Computed values

crystal  case  functional  remark  result
amorphous Ga-Zn oxide (Ga:Zn = 2:1)  Ga atom (with a share of the trapped electrons; neighbours O at 1.86, 1.94 and 1.95 Å; nearest metal Ga at 2.53 Å; 1.42 Å from the defect) at an O vacancy holding one H (charge -1; as H on metal; the missing O was bonded to 3 Ga; nearest metals Ga at 1.4 Å, Ga at 1.6 Å, Ga at 2.2 Å, Ga at 3.4 Å and Zn at 3.4 Å)  r²SCAN ΔSCF  not checked against measurements; a learned potential made the glass; metals trap two of the electrons, and in HSE06 such forms are almost never as stable as charge +1; without the cell's charged background, about 0.2 eV higher per unit of positive charge  gallium 2p core-level binding energy minus its mean value in the film without defects -0.50 eV
wz-AlN:Ca,Hf with 4.17% Ca and 4.17% Hf as percentages of all cation sites  stress-free, one quasi-random Al44Ca2Hf2N48 cell  HSE06  -  piezoelectrically stiffened longitudinal sound velocity along the c axis 9.86 km/s
alpha-Ge  vacancy–F complex (Vac_Ge–Fᵢ), net spin 1 μB at charge 0 and 2 μB at charge -1  HSE06  the spin is unsure  transition level ε(-/0) measured from the VBM 0.31 eV; transition level ε(-/0) measured down from the CBM 0.48 eV
wz-GaN:Zn,Hf with 4.17% Zn and 4.17% Hf as percentages of all cation sites  stress-free, one quasi-random Ga44Zn2Hf2N48 cell, lowest unconstrained path found for polarization reversal in 48 formula units  HSE06 on r²SCAN+rVV10 geometries  -  calculated bandgap energy (at the transition state) 2.93 eV